According to r²SCAN on r²SCAN+rVV10 geometries, a surface Ru atom (bonded to 9 Ru, and to Cl of the adsorbate; level with the adsorbate-free surface's top heavy atom; one of 11 alike) beside reacted SnCl4 (split into Sn (on Ru) and 4 × Cl (on Ru)) on bare Ru(0001) (coverage 0.99 per nm²) (remark: other products may be lower) has an atoms-in-molecules (AIM) charge on Ru in the ground state of 0.11 e, a Bader charge on Ru in the core-hole state, including the charge of the hole of -0.18 e and a full span of initial-state Ru 3d5/2 XPS shifts within the set of like atoms (highest − lowest) of 0.17 eV.